{"compound": "Hf4NiIr", "space_group": "I422", "method": "r²SCAN, with independent particles", "film k at 248 nm": 2.37, "Re(ñ) of the film at 248 nm": 2.05}
{"compound": "α-AlAsO4", "method": "r2SCAN meta-GGA", "shear modulus [GPa]": 27, "modulus of elasticity [GPa]": 65}
{"compound": "Cd2SnSiN4 (010)", "space_group": "Pmn21", "method": "r2SCAN meta-GGA", "surface energy σ [J/m²]": 1.15}
{"compound": "MgPd2In2", "space_group": "P-3m1", "method": "optB86b-vdW", "formation energy [eV/atom]": -0.55}
{"compound": "PbIr2O6", "space_group": "P-31m", "method": "r2SCAN meta-GGA", "shear modulus [GPa]": 44, "modulus of elasticity [GPa]": 114}
{"compound": "ZrCoGa", "space_group": "P-62m", "method": "r2SCAN meta-GGA", "bulk modulus [GPa]": 144}
{"compound": "SbAsSe3", "space_group": "Pnma", "method": "r²SCANh", "computed band gap [eV]": 1.07}
{"compound": "MgGeP2", "space_group": "I-42d", "method": "AMSET without the carriers' screening of phonons (r²SCAN's bands fitted to HSE06's, with spin-orbit coupling)", "p-type carrier mobility at 300 K computed with AMSET [cm²/(V s)]": 303, "(S²σ)_max for hole doping (AMSET, T = 300 K) [μW/(cm K²)]": 9.7, "AMSET-predicted Seebeck coefficient α at n_h = 10¹⁹ cm⁻³ and T = 300 K [μV/K]": 199, "peak p-type ZT at 300 K with an assumed lattice thermal conductivity": 0.18, "hole mobility μ_h at 300 K along the second-highest-mobility axis (AMSET) [cm²/(V s)]": 200, "hole POP scattering rate at 300 K (undoped crystal) [per ps]": 11.8}
{"compound": "AgMg2AlTe4", "space_group": "I-4", "method": "r2SCAN meta-GGA", "bulk modulus [GPa]": 42}
{"compound": "Rb4RuO5", "space_group": "C2", "method": "r2SCAN meta-GGA", "formation energy [eV/atom]": -1.44}
{"compound": "Sc3Bi2Te", "space_group": "C2/m", "method": "Meep, on r²SCAN", "wire-grid polarization extinction ratio (PER) at 193 nm [dB]": 19.1, "transmittance of the wire-grid polarizer at 193 nm [%]": 28}
{"compound": "CaCu2S2", "space_group": "P-3m1", "method": "r²SCAN+rVV10", "shear modulus [GPa]": 38, "modulus of elasticity [GPa]": 100}